DFT results

According to transition-state theory on HSE06-D3(BJ)//r2SCAN+rVV10 with a CCSD(T) cluster correction, the reaction SiH3(g) + Cl* → SiH3Cl(g) (abstraction by a radical) at a surface Ge atom next to Ge on Si(001)-(2×1)-Cl surface (2.36 nm² slab cell) (remark: r2SCAN+rVV10 missed its lab check on barriers; a barrierless path may exist) has a decadic logarithm of the rate per available site in 1/s, from the gas phase over the barrier, at 1 Torr and 400 °C of 4.0, a decadic logarithm of the rate per available site in 1/s, from the gas phase over the barrier, at 1 Torr and 600 °C of 4.1, a decadic logarithm of the rate per available site in 1/s, from the gas phase over the barrier, at 1 Torr and 800 °C of 4.1 and a decadic logarithm of the rate per available site in 1/s, from the gas phase over the barrier, at 1 Torr and 1000 °C of 4.2. According to transition-state theory on RPBE//r2SCAN+rVV10, the etch step (*O)3Si(OH) + SF4(g) → (*O)3SiF + SF3(OH)(g) (SF4 replacing OH) on amorphous SiO2 surface with 4.1 OH nm⁻² (initial d(Si–O) = 1.59, 1.61, 1.64, 1.65 Å at one Si site, 1.45 nm² supercell) (remark: r2SCAN+rVV10 missed its lab check on barriers; one patch of a glass that a learned potential made; one site of one small amorphous model; the surface is metastable, as it has a lower form) has a log10 of the rate in s⁻¹ at which a free site reacts over the barrier with the gas at 1 Torr, 25 °C of -24.9, a log10 of the rate in s⁻¹ at which a free site reacts over the barrier with the gas at 1 Torr, 250 °C of -13.9 and a log10 of the rate in s⁻¹ at which a free site reacts over the barrier with the gas at 1 Torr, 600 °C of -7.8. At the transition-state theory on RPBE//r2SCAN+rVV10 level, the reaction S-H* + HfCl4 → S-HfCl3* + HCl (first ligand exchange) on zinc-blende ZnS(110), with one H2S for each top Zn, a third of them split into SH and H (1.22 nm² slab cell) (remark: r2SCAN+rVV10 missed its lab check on barriers; the products lie above the transition state) shows a decadic logarithm of the rate per available site in 1/s, from the gas phase over the barrier, at 1 Torr and 100 °C of -11.4, a decadic logarithm of the rate per available site in 1/s, from the gas phase over the barrier, at 1 Torr and 200 °C of -8.8, a decadic logarithm of the rate per available site in 1/s, from the gas phase over the barrier, at 1 Torr and 300 °C of -7.1 and a decadic logarithm of the rate per available site in 1/s, from the gas phase over the barrier, at 1 Torr and 400 °C of -5.8. According to transition-state theory on HSE06-D3(BJ)//r2SCAN+rVV10 with a ωB97M-V cluster correction, the reaction SiH3Cl(g) → SiH3* + Cl* (dissociative adsorption) at the two atoms of one dimer (bare Si and bare Si) on otherwise Cl-covered Si(001)-2×1 (2.36 nm² cell) (remark: r2SCAN+rVV10 missed its lab check on barriers) has a decadic logarithm of the rate of passage over the barrier (s⁻¹ per empty site) starting from gas at 1 Torr and 600 °C of 4.1, a decadic logarithm of the rate of passage over the barrier (s⁻¹ per empty site) starting from gas at 1 Torr and 800 °C of 3.8, a decadic logarithm of the rate of passage over the barrier (s⁻¹ per empty site) starting from gas at 1 Torr and 1000 °C of 3.6, a lg(k/s⁻¹) for passage over the barrier from the adsorbed state at 400 °C of 9.8, a lg(k/s⁻¹) for passage over the barrier from the adsorbed state at 600 °C of 10.3 and a lg(k/s⁻¹) for passage over the barrier from the adsorbed state at 800 °C of 10.7.